{"compound": "Ag3AsSe4", "space_group": "P-43m", "method": "r2SCAN+D3(BJ)", "DOS near EF (about ±0.2 eV) [states/eV per atom]": 0.385}
{"compound": "Ni5Cu", "space_group": "P4/mmm", "method": "r2SCAN meta-GGA", "DOS near EF (about ±0.2 eV) [states/eV per atom]": 1.136, "spin polarization near the Fermi level [%]": -72.57, "highest spin moment of any atom [μ_B]": 0.783}